Calculated properties

Ta11SeS4 (C2/m) (no spin) was studied in r2SCAN+rVV10, where its formation enthalpy equals -0.57 eV atom⁻¹.
Within r2SCAN-L, Ba2Mg2Pd3Ag12 (R-3m) is found to have a formation enthalpy of -0.23 eV atom⁻¹.
ScGeS (P4/nmm) was studied in DFT-r2SCAN, where its total magnetic moment per atom equals 0.00 μ_B/atom.
Within DFT-r2SCAN, Rb2Si4O9 (P63/m) is found to have a crystal density of 3.77 g/cm^3, an energy above the convex hull of competing phases of 6 meV/atom and a cohesive energy (E_coh) of 5.90 eV atom⁻¹. Experimentally, Rb2Si4O9 (amorphous) has a density of 2.862 g/cm³.
RbHf9N10 (P63/mmc) was studied in DFT-r2SCAN, where its crystal density equals 12.25 g/cm^3, its energy above the convex hull of competing phases equals 23 meV/atom, its cohesive energy (E_coh) equals 7.09 eV atom⁻¹ and its electronic DOS g(E_F) equals 0.18 per eV per atom.
Within DFT-r2SCAN, a (10-10)-oriented surface of Zr2Mo3C5 (P63/mmc) is found to have a WF of 3.57 eV.
Th2ZrO6 (Immm) was studied in DFT-r2SCAN, where its total magnetic moment per atom equals 0.00 μ_B/atom.
Tl2MoO6 (Aea2) was studied in DFT-r2SCAN, where its total magnetic moment per atom equals 0.00 μ_B/atom.